Simulation summary

## trigonal RbLi₂Au₃ in #164
r2SCAN+SOC results
remark: doubtful: the cell and its end members may not have kept one structure
energy of mixing from RbAu and LiAu in the Pm-3m structure: 78.45 meV/atom